Computed values

Compound, Case, Functional, Remark, Height of the mobile cation above the layer's middle [Å]
a CuInP2S6-type monolayer of AgSbP2S6, relaxed from a polar start, PBEsol, the same calculation in r2SCAN+rVV10 missed its lab check; another form is lower than the polar one, 0.283